First-principles data

1. the D022 Al3Ti(112) / 7 atomic planes of N-terminated rock-salt TiN(111) / D022 Al3Ti(112) junction, listed from the bottom up, matched at 3:10:3 surface cells, strained by up to 2.9%, each crystal's close-packed rows turned from the last one's by 28° then 28°, the two leads aligned: r²SCAN (remark: an idealized interface; a lower structure may exist) vertical distance between the facing atomic planes of TiN and the Al3Ti above it 1.03 Å, nearest-neighbour N–Al spacing (minimum) between the TiN and the overlying Al3Ti 1.93 Å, nearest-neighbour N–Ti spacing (minimum) between the TiN and the overlying Al3Ti 1.98 Å, nearest-neighbour Ti–Al spacing (minimum) between the TiN and the overlying Al3Ti 2.84 Å, shortest Ti-Ti distance (between the TiN and the upper Al3Ti) 2.88 Å